Computed values

crystal  space group  theory  largest atomic moment [μB]  magnetisation [T]  lead of parallel spins over the best other order [meV per magnetic atom]
Cs₂MnO₃  Cmcm, no. 63  r2SCAN+U  2.43  0.00  -13